r2SCAN with a full core hole predicts that an O atom (neighbours Ga at 1.85 Å (which has 4 O), Ga at 1.97 Å (5 O), In at 2.25 Å (6 O), In at 2.63 Å (6 O)) in amorphous mixed oxide of indium, gallium and zinc in the atomic proportions 3:2:1 (defect-free, melt-quenched sample 3, broadened by 1 eV, energy scale aligned to the experimental peak of ZnO) (remark: such values missed their lab check; a learned potential made the glass) has an O K-edge XANES onset energy at σ = 0.25 Mb of 532.43 eV, a centre of gravity of the oxygen K-edge X-ray absorption spectrum over 528–548 eV of 538.31 eV and an energy of the sole O K-edge XANES peak of 534.4 eV.
r2SCAN on HSE06 geometries gives P on In's site in zinc-blende InP in F-43m (charge +1, spin 1/2, about C3v symmetry, nucleus: P with 1 P at 2.28 Å and 3 In at 2.62 to 2.66 Å, 3.98 Å from the atom with the most spin, mean of 3 alike) (remark: its structure isn't quite that of the measured centre) an atomic spin population (Voronoi partitioning) of 0.075 electrons.